DFT results

a free-standing (112) film of 6 cation layers cut from anatase (I41/amd) TiO2, with 3 HF taken up on each face per 29 Å² cell
functional: PBEsol on r²SCAN+rVV10 geometries
remark: not checked against measurements; these methods wrongly put other TiO2 phases below rutile
energy relative to the bulk rutile (P42/mnm) phase and free HF at 0 K: -378.6 meV per cation
energy of the crystal that it was cut from relative to the bulk rutile (P42/mnm) phase: -63.4 meV per cation